DFT results

We ran RPBE on the Cu/Cl/Cu sandwich with fcc (111) leads and an Cl coverage of 7.5 atoms/nm² (bottom layer named first, in-plane close-packed rows parallel, upper lead aligned with lower lead) (remark: the same calculation in r2SCAN missed its lab check; an idealized interface; a small or negative work is unsure) and found that its work of separation at the weakest cut is -0.12 J/m^2.
When the L1_2 Al3Sc(111) homojunction at an interfacial H coverage of 8.1 atoms nm⁻² (bottom layer named first, in-plane close-packed rows parallel, upper lead aligned with lower lead) is calculated with DFT-r2SCAN (remark: this method missed its lab check; an idealized interface; a lower structure may exist), the work of separation at the weakest cut is 1.48 J/m^2.